Calculations on a nearest-neighbor Sn_Si–H_i pair in α-quartz silicon(IV) oxide (#154) (spin magnetic moments of 1 and 0 μB in charge states 0 and -1, respectively) with HSE06 (remark: it has rearranged away from the named sites) yield a configuration coordinate displacement ΔQ for the 0/-1 transition of 8.32 amu^½ Å and a maximum ionic displacement between the 0 and -1 charge states of 0.52 Å.
Calculations on a nearest-neighbor S_Si–Te_Si pair in diamond cubic elemental silicon (spin magnetic moments of 0 and 1 μB in charge states +2 and +1, respectively) with r2SCAN (remark: depends on the cell's size) yield a configuration coordinate displacement ΔQ for the +2/+1 transition of 0.49 amu^½ Å and a maximum ionic displacement between the +2 and +1 charge states of 0.03 Å.
With DD-r2SCAN, we obtain for a nearest-neighbor Si_Hf–V_O pair in monoclinic hafnium(IV) oxide (3-coordinate O site, mean O–Hf bond length 2.08 Å, spin-only moments 1 μB (charge +1) and 0 μB (charge 0), charge +1 in a higher-lying local minimum) (remark: one charge is never the lowest (negative U)) a configuration coordinate displacement ΔQ for the +1/0 transition of 3.34 amu^½ Å and a maximum ionic displacement between the +1 and 0 charge states of 0.34 Å.
With HISS, we obtain for a nearest-neighbor Mg_Ga–V_Ga pair in wurtzite gallium mononitride (#186) (spin magnetic moments of 2 and 1 μB in charge states +2 and +1, respectively) (remark: the same atoms are lower as another defect) a configuration coordinate displacement ΔQ for the +2/+1 transition of 1.99 amu^½ Å and a maximum ionic displacement between the +2 and +1 charge states of 0.18 Å.
Calculations on Zn on Si's site in 4H-SiC (P63mc) (on the hexagonal site of Si, net spin 1 μB at charge -1 and 0 μB at charge -2) with r2SCAN yield a configuration coordinate displacement ΔQ for the -1/-2 transition of 0.81 amu^½ Å and a maximum ionic displacement between the -1 and -2 charge states of 0.07 Å.
With HISS, we obtain for Li_Al in alpha-aluminum(III) oxide (spin magnetic moments of 1 and 0 μB in charge states +1 and 0, respectively) a configuration coordinate displacement ΔQ for the +1/0 transition of 1.65 amu^½ Å and a maximum ionic displacement between the +1 and 0 charge states of 0.16 Å.
Calculations on an O vacancy near the interface of nitrided SiO2 on 4H-SiC(11-20) (distance to interface 1 = 2.0 Å, in a-SiO2, Si coordination number 2) with HSE06 (remark: one site in one model; one charge is only metastable; this method missed its lab check; includes rebonding) yield a configuration coordinate displacement ΔQ for the +2/0 transition of 13.7 amu^½ Å.
Calculations on a nearest-neighbor Sc_Hf–V_O pair in hafnium zirconate (HfZrO4) (#7) (O position, neighbour shell 2 Hf + 2 Zr averaging 2.19 Å, spin moment 0 μB at q = -1, 1 μB at q = -2) with HSE06 (remark: the pair isn't bound at some charges) yield a configuration coordinate displacement ΔQ for the -1/-2 transition of 1.97 amu^½ Å and a maximum ionic displacement between the -1 and -2 charge states of 0.12 Å.
With HISS, we obtain for Os_Ga in zincblende gallium monophosphide (#216) (spin magnetic moments of 1 and 2 μB in charge states 0 and -1, respectively) (remark: the spin is unsure) a configuration coordinate displacement ΔQ for the 0/-1 transition of 2.14 amu^½ Å and a maximum ionic displacement between the 0 and -1 charge states of 0.10 Å.
Calculations on a nearest-neighbor S_C–V_C pair in diamond (carbon) (spin magnetic moments of 1 and 0 μB in charge states -1 and -2, respectively) with DD-r2SCAN yield a configuration coordinate displacement ΔQ for the -1/-2 transition of 0.44 amu^½ Å and a maximum ionic displacement between the -1 and -2 charge states of 0.04 Å.
With HSE06, we obtain for Mo_Ti in rutile titanium(IV) oxide (M_tot = 2 μ_B at q = 0, M_tot = 3 μ_B at q = -1, metastable state at q = 0) (remark: depends on the cell's size) a configuration coordinate displacement ΔQ for the 0/-1 transition of 2.40 amu^½ Å and a maximum ionic displacement between the 0 and -1 charge states of 0.11 Å.
Calculations on a nearest-neighbor N_O–V_Zn pair in monoclinic indium gallium zinc oxide (InGaZnO4) (#10) (cation-ordered model, O sublattice site surrounded by 2 Ga + 2 Zn at 2.03 Å on average, spin moment 0 μB at charge -1 and 1 μB at charge -2, higher-energy local minimum at charge -1) with r2SCAN (remark: one charge is never the lowest (negative U); a lower electronic state was found) yield a configuration coordinate displacement ΔQ for the -1/-2 transition of 1.56 amu^½ Å and a maximum ionic displacement between the -1 and -2 charge states of 0.09 Å.
Calculations on a nearest-neighbor Hf_Al–V_N pair in w-aluminium nitride (spin magnetic moments of 1 and 0 μB in charge states -1 and -2, respectively) with r2SCAN yield a configuration coordinate displacement ΔQ for the -1/-2 transition of 1.22 amu^½ Å and a maximum ionic displacement between the -1 and -2 charge states of 0.10 Å.
Calculations on Bi_Ga in beta-gallium sesquioxide (#12) (Ga site with O coordination number 6 and average bond distance 2.00 Å, supercell moment 1 μB for charge +1, 0 μB for charge 0) with HSE06 yield a configuration coordinate displacement ΔQ for the +1/0 transition of 1.85 amu^½ Å and a maximum ionic displacement between the +1 and 0 charge states of 0.13 Å.
Calculations on Sb_Ga in ZB gallium monoarsenide (spin magnetic moments of 0 and 1 μB in charge states +2 and +1, respectively) with HSE06 yield a configuration coordinate displacement ΔQ for the +2/+1 transition of 1.98 amu^½ Å and a maximum ionic displacement between the +2 and +1 charge states of 0.09 Å.
Calculations on C on O's site in wurtzite ZnO (P63mc) (net spin 2 μB at charge 0 and 1 μB at charge -1) with HSE06 yield a configuration coordinate displacement ΔQ for the 0/-1 transition of 2.82 amu^½ Å and a maximum ionic displacement between the 0 and -1 charge states of 0.14 Å.